Computed values

Calculations on K interstitial in a-Ta3N5 (charge +1, mean over cells' lowest sites) with r²SCAN (remark: a learned potential made the glass) yield a Bader charge of K of 0.80 e and a total magnetization of 0.0 Bohr magnetons.